Within DFT (r2SCAN), a Ga atom (bonded to 4 O; to 5 O without the defect; 2.23 Å from the defect) at an O vacancy holding two H (charge 0; as two H on metals; the missing O was bonded to 2 Ga and 1 Zn; nearest metals Zn at 1.8 Å, Ga at 2.0 Å, Ga at 2.2 Å, In at 3.6 Å and Zn at 3.7 Å) in amorphous InGaZnO$_4$ quenched at 270 K/ps (remark: not checked against measurements; a learned potential made the glass; includes a lasting rearrangement of the glass; with the core hole its sign may differ) is found to have an initial-state ΔBE(Ga 1s) vs. the Ga mean in the defect-free film of 0.19 eV and a defect-induced initial-state shift in the Ga 1s binding energy of the same atom of 0.41 eV.